| Formula | Symmetry | Method | Remark | Mixing energy relative to Ag₂CuSn₂ and Ag₂CuAl₂ in the I4/mmm structure [meV atom⁻¹] |
|---|---|---|---|---|
| Ag6Cu3Al5Sn | Fmm2 | MACE-MPA-0 (machine-learned potential) | doubtful: it includes the strain energy of another functional's geometry | 35.99 |